First-principles data

* La-Zn-Bi compound LaZnBi2 (P4/nmm, #129): r2SCAN+rVV10 mean imaginary part of the interband dielectric function from 800 to 2500 nm 22
* Sc6GaS5 (C2/m): r²SCAN mean imaginary part of the interband dielectric function from 800 to 2500 nm 10
* lanthanum platinum germanide (La2PtGe2) (C2/m, #12): r²SCAN mean imaginary part of the interband dielectric function from 800 to 2500 nm 24
* V2WCr (P4/mmm): r²SCAN mean imaginary part of the interband dielectric function from 800 to 2500 nm 33
* Ni-Ru-Al compound NiRuAl2 (P4/mmm, #123): r²SCAN mean imaginary part of the interband dielectric function from 800 to 2500 nm 18
* titanium tungsten carbide (Ti5WC6) (C2/m, #12): r²SCAN mean imaginary part of the interband dielectric function from 800 to 2500 nm 15
* Ca2TiIr3 (P63/mmc): r²SCAN mean imaginary part of the interband dielectric function from 800 to 2500 nm 32
* Mg-Ta-Sn compound MgTaSn (P4/nmm, #129): r²SCAN mean imaginary part of the interband dielectric function from 800 to 2500 nm 14
* Ta-Co-Al compound Ta6CoAl2 (P-62m, #189): r²SCAN mean imaginary part of the interband dielectric function from 800 to 2500 nm 35
* palladium tin arsenide (Pd5SnAs) (P4/mmm, #123): r²SCAN mean imaginary part of the interband dielectric function from 800 to 2500 nm 34
* Hf-Au-Sn compound Hf10AuSn7 (P-31m, #162): r²SCAN mean imaginary part of the interband dielectric function from 800 to 2500 nm 32
* ordered W0.5Mo0.5CoP2 (P-6m2, #187): r²SCAN mean imaginary part of the interband dielectric function from 800 to 2500 nm 16